Simulation summary

At the r²SCAN level, orthorhombic Ga2HfO5 (space group Pnnm) shows a total magnetic moment per atom of 0.00 Bohr magnetons per atom.
According to r²SCAN+rVV10, AlPO4-34 (space group R-3) has a total magnetic moment per atom of 0.00 Bohr magnetons per atom.
According to r²SCAN+rVV10, cubic BaHg3Sc2Ru2O12 (space group Pn-3) has a total magnetic moment per atom of 0.00 Bohr magnetons per atom.
According to r²SCAN, monoclinic Ca5GeP2 (space group P2_1/c) has a total magnetic moment per atom of 0.00 Bohr magnetons per atom.